| Compound | Space group | Theory | Remark | Mixing enthalpy with respect to Fd-3m MgAl2O4 and Fd-3m MgSc2O4 [meV per atom] |
|---|---|---|---|---|
| Mg2ScAl3O8 | R-3m, #166 | DFT-LDA | doubtful: it includes the strain energy of another functional's geometry | 35.19 |